DFT results

According to r2SCAN, SrRh<sub>2</sub>PdGa<sub>4</sub> (No. 166) has a (ρλ)_max (worst transport axis) of 59.2 ×10⁻¹⁶ Ω m².
At the r2SCAN+rVV10 level, Ba3Pt2Zn2As4 (P-3m1) shows a reflectance at 450 nm of 31 %, a reflectance at 550 nm of 34 %, a reflectance at 633 nm of 39 % and a reflectance at 650 nm of 39 %.
According to r2SCAN, Sc<sub>3</sub>VC<sub>3</sub> (No. 63) has a minimum V–C interatomic distance of 1.87 Å and a minimum Sc–C interatomic distance of 2.29 Å.
According to HSE06, MgMnInO<sub>4</sub> (No. 91) has a theoretical bandgap energy of 2.6 eV.